Mn3FeCoPd2Ni in C2/m; HISS (remark: doubtful: it includes the strain energy of another functional's geometry); energy of mixing from Fe4CoPd2Ni and Mn4CoPd2Ni in the I4/mmm structure -46.22 meV/atom